Simulation summary

When ZrNb2AlC2 [P6_3/mmc, No. 194] (partner: Zn(0001)) is calculated with DFT (PBEsol), the PBEsol work of adhesion W_ad of the interface with Zn(0001) is 3.34 J m⁻².